Computed values

carbon substituting for oxygen together with added hydrogen near the amorphous HfO2/amorphous In3GaZn2O8 interface, a-In3GaZn2O8 side of interface 2, d = 6.4 Å by DFT-HSE06 (remark: one site in one model; includes a wider rearrangement of the stack; the passivant doesn't stay bonded at the defect; not checked against measurements) -> H binding energy relative to interstitial H 6.3 Å into a-In3GaZn2O8, positive if bound, EF at the VBM of a-In3GaZn2O8 0.46 eV, Eb (positive if bound) vs. interstitial H 6.3 Å into amorphous In3GaZn2O8, EF at the conduction band minimum of amorphous In3GaZn2O8 0.41 eV